Simulation summary

Q: What does HISS + transition-state theory with r2SCAN prefactors give for hydrogen interstitial (H_i) in a-InGaZnO4 quenched at a rate of 270 K/ps (168-atom sample no. 6) (remark: a learned potential made the glass; the activation energy is too high, to judge by measurements)?
A: The log10 of the defect's diffusivity in cm²/s (charge +1, at 100 °C) is -21.3, the log10 of the defect's diffusivity in cm²/s (charge +1, at 200 °C) is -17.1, the log10 of the defect's diffusivity in cm²/s (charge +1, at 300 °C) is -14.3 and the log10 of the defect's diffusivity in cm²/s (charge +1, at 400 °C) is -12.5.